Calculations on tantalum disilicide (No. 151) with DFT (LDA) yield a density of states within about 0.4 eV of the Fermi level of 0.298 states/eV per atom.
With PBEsol+DMFT, we obtain for MnRhNiAl (No. 216) a largest lasting moment of a d shell in the paramagnet of 3.670 μB and a largest instantaneous moment of a d shell of 3.811 μB.